First-principles data

MoCl5/h-BN (freestanding monolayer), coverage 0.74 per nm², intact / r2SCAN+rVV10 / shortest adsorbate-surface Cl(ads)···B(surf) contact (non-bonded) 3.40 angstrom / largest-magnitude change in Mo-Cl bond length on adsorption (signed) 0.061 angstrom